Calculated properties

Crystal & Space group & Method & Remark & Energy of mixing ΔE_mix (reference states: YScIn2N4 and YScAl2N4, both in space group Pmm2) [meV atom⁻¹] \\
\hline
YScAlInN4 & Pmm2 & LDA & doubtful: it includes the strain energy of another functional's geometry & 17.17 \\